{"compound": "Y/Nb co-doped tetragonal ZrO2 (P42/nmc) with 3.12% Y and 3.12% Nb on the cation sites", "system": "stress-free, one quasi-random Zr30YNbO64 cell", "method": "r2SCAN", "remark": "the same calculation in r2SCAN+rVV10 missed its lab check", "⟨ε^S⟩, static relative permittivity": 55.6, "lowest principal low-frequency permittivity at constant strain, electronic plus ionic": 18.6, "intermediate principal static dielectric constant at constant strain": 71.3, "greatest principal value of the static relative permittivity tensor at zero strain change": 76.8}